1. gas-phase dissociative electron attachment e⁻ + SiF2(NMe2) → SiF2 + NMe2⁻: CCSD(T)//ωB97X-D3(BJ) (remark: not checked against measurements) 0 K thermochemical limit for the reaction 1.55 eV
2. gas-phase electron-impact dissociative ionization e + Ru(OH)₂ → Ru(OH)⁺ + OH + 2e: ωB97M-V//ωB97X-D3(BJ) (remark: not checked against measurements) 0 K thermochemical limit for the reaction 11.56 eV
3. electron-impact dissociative attachment of SiFClI₂ gas forming SiFI₂ and Cl⁻: r2SCAN-D4//ωB97X-D3(BJ) (remark: not checked against measurements) 0 K thermochemical limit for the reaction 0.84 eV
4. gas-phase dissociative electron attachment e⁻ + 1-C6H12 → nPr + allyl⁻, parent molecule: 1-hexene, allyl: allyl radical: r2SCAN-D4//ωB97X-D3(BJ) (remark: not checked against measurements) 0 K thermochemical limit for the reaction 2.33 eV
5. ionizing electron–Ga(NH₂)₂ collision producing Ga(NH₂) + NH₂⁺ + 2e in the gas phase: r2SCAN-D4//ωB97X-D3(BJ) (remark: not checked against measurements) 0 K thermochemical limit for the reaction 12.75 eV
6. the gas-phase dissociative ionization e⁻ + InMePh → InMe⁺ + Ph + 2 e⁻: PBE0-D3(BJ)//ωB97X-D3(BJ) (remark: not checked against measurements) 0 K thermochemical limit for the reaction 8.82 eV
7. gas-phase dissociative electron attachment e⁻ + SnMe2Et → SnMeEt + CH3⁻: CCSD(T)//ωB97X-D3(BJ) (remark: not checked against measurements) 0 K thermochemical limit for the reaction 1.60 eV
8. the gas-phase dissociative electron attachment e⁻ + SiHF2I → SiF2I⁻ + H: ωB97M-V//ωB97X-D3(BJ) (remark: not checked against measurements) 0 K thermochemical limit for the reaction 0.96 eV
9. dissociative electron capture by gaseous ZrFCl to give ZrCl⁻ and atomic fluorine: r2SCAN-D4//ωB97X-D3(BJ) (remark: not checked against measurements) 0 K thermochemical limit for the reaction 5.86 eV
10. gas-phase dissociative electron attachment e⁻ + Ru(allyl)(CO)3 → Ru(CO)3⁻ + allyl: PBE0-D3(BJ)//ωB97X-D3(BJ) (remark: not checked against measurements) 0 K thermochemical limit for the reaction 0.76 eV
11. ionizing electron–Sn(NCO)₄ collision producing Sn(NCO)₃ + NCO⁺ + 2e in the gas phase: r2SCAN-D4//ωB97X-D3(BJ) (remark: not checked against measurements) 0 K thermochemical limit for the reaction 15.03 eV
12. gas-phase ion-pair formation e⁻ + WO2H(OiPr) → WO2H⁻ + OiPr⁺ (rearranged) + e⁻: PBE0-D3(BJ)//ωB97X-D3(BJ) (remark: not checked against measurements; a ground state's spin is unsure) 0 K thermochemical limit for the reaction 8.63 eV